At the PET-OMAD-S (machine-learned potential) level, P substituting for C (next to 4 Nb and 2 Ta) in Ta2NbC3 (I4/mmm) (1 in 15) shows a ΔE_sub of 1.1 eV.
At the SevenNet-0 (machine-learned potential) level, a boron atom occupying a carbon lattice site in CdCaC2O6 (R-3, No. 148) (1 in 8) shows a ΔE_sub of -1.2 eV.
According to rev-vdW-DF2, an iodine atom occupying a selenium lattice site in MoTaS2Se2 (P-6m2, No. 187) (1 in 8) has a ΔE_sub of 0.6 eV.
According to optB88-vdW, Zn substituting for Li (site 2 of 2) in Li2CdSiGe2 (R3m) (1 in 8) (remark: doubtful: it includes the strain energy of another functional's geometry) has a ΔE_sub of 1.3 eV.
At the PBE+rVV10L level, an arsenic atom occupying a selenium lattice site in ReMoS3Se (P3m1, No. 156) (1 in 4) (remark: doubtful: it includes the strain energy of another functional's geometry) shows a ΔE_sub of -0.4 eV.
According to SevenNet-0+D3(BJ) (machine-learned potential), a fluorine atom occupying an oxygen lattice site (next to 1 Ga and 3 In) in ZnGaInO4 (R3m, No. 160) (1 in 16) has a ΔE_sub of 0.0 eV.
According to SevenNet-l3i5 (machine-learned potential), a tungsten atom occupying a molybdenum lattice site in MoZrS4 (P-6m2, No. 187) (1 in 4) (remark: doubtful: it includes the strain energy of another functional's geometry) has a ΔE_sub of 0.1 eV.
According to PBE+D3, Se substituting for Sb (site 1 of 3) in BiSbTe2 (P3m1) (1 in 9) (remark: doubtful) has a ΔE_sub of 0.0 eV.